Heusler ZrCu2In, (110) facet, 6.7 Å thick film by vdW-DF-cx -> WF 4.17 eV
HfRhAs (space group P-62m), (10-10) facet, 5.7 Å thick film by r2SCAN+D3(BJ)-ATM -> WF 3.82 eV
delafossite AgAlO2 (space group R-3m), (10-10) surface, 6.7 Å film by AM05 -> WF 5.20 eV
CaPd2Sn (space group P6_3/mmc), (10-10) facet, 7.9 Å thick film by hybrid DFT (HSE06) -> WF 3.42 eV
Ca2Ag (space group I4/mmm), (100) facet, 9.2 Å thick film by HISS -> WF 3.11 eV
CaZnSn, (001)-oriented slab, ~8 Å thick, indexed on the ordered crystal's axes, outermost Ca replaced by Cd by hybrid DFT (HSE06) -> WF 3.83 eV
Ti2FeIn (space group P4/mmm), (110) facet, 4.1 Å thick film by MS-B86bl -> WF 4.17 eV
TaPd3 (space group P6_3/mmc), (0001) facet, 11.5 Å thick film by r2SCAN+SOC -> WF 4.79 eV